Computed values

[DFT (r2SCAN)] L12 ScIr3 (space group Pm-3m): Young's modulus = 318 GPa